We ran B2GP-PLYP-D3(BJ)//ωB97X-D3(BJ) on the gas-phase reaction e + W(CO)(N2) → N2⁺ + W(CO) + 2e (remark: not checked against measurements; a ground state's spin is unsure) and found that its thermodynamic threshold energy at 0 K is 16.42 eV.